- La2Ni2Ag (#127): DFT-r2SCAN incompressibility 64 GPa
- CaPd4In6 (I-42m): DFT-r2SCAN incompressibility 86 GPa